substitutionally I-doped w-CdS (P6_3mc), I on 6.25% of the S sites, 1.2×10²¹ cm⁻³, periodic array of neutral dopants, at the undoped r2SCAN+rVV10 lattice, no spin-orbit coupling by r²SCAN (remark: the same calculation in HSE06 missed its lab check) -> calculated ΔE_g (undoped host, same electron density, jellium background) -0.037 eV, shift of the absorption edge to higher energy in the dopant-free host with the same number of extra electrons in jellium 1.548 eV, optical mass of the pristine host at the same free-electron density with compensating jellium 0.507 m_0, bare plasma energy of the jellium-doped host at the same electron density 1.84 eV
P-4m2 GaAlAs2 with 6.8×10²⁰ C atoms/cm³ occupying 3.12% of the As positions, ordered alloy, periodic array of neutral dopants, at the undoped r2SCAN lattice, no spin-orbit coupling by r²SCAN (remark: the same calculation in HSE06 missed its lab check) -> calculated change in E_g on adding as many holes to the undoped host in jellium 0.013 eV, blue shift of the absorption edge of the undoped host at the same hole concentration in jellium 0.275 eV, optical effective mass of the undoped host with the same number of holes in a jellium background 0.486 m_0, unscreened plasma energy of the undoped host at the same hole concentration with a jellium background 1.39 eV